Simulation summary

VW$_3$(010) surface (space group No. 65), thickness t = 4.4 Å / DFT-LDA / density of states within about 0.2 eV of the Fermi energy: 1.245 states/eV per atom
hcp zinc(0001) surface, thickness t = 16.8 Å / DFT (PBEsol) (remark: doubtful) / density of states within about 0.2 eV of the Fermi energy: 0.197 states/eV per atom
PdNiSi2 (space group P21/m), (010) surface, 8.5 Å film / DFT (PBEsol) / density of states within about 0.2 eV of the Fermi energy: 0.409 states/eV per atom
SrAl$_2$Si$_2$(11-20) surface (space group No. 164), thickness t = 6.3 Å / PBE+D4 / density of states within about 0.2 eV of the Fermi energy: 0.249 states/eV per atom